crystal  symmetry  case  method  remark  ionisation energy [eV]  lab value
B-tantalum pentoxide  C2/c  (001) surface, 10.7 Å film  GGA-PBEsol  -  8.41  -
W2Se3Te  C2/m  sheet, 2 layers  PBE+D3(BJ)  -  4.44  -
orthorhombic tridymite (silica)  C222_1  (110) surface, 4.4 Å film  HSE06@PBE  -  9.72  SiO2 (amorphous): ionisation energy 9.4 eV
Sn2Ge3SeTe4  Cm  (010) surface, 8.5 Å film  r²SCAN  doubtful: the k-mesh, or the interpolation on it, may be too coarse  4.62  -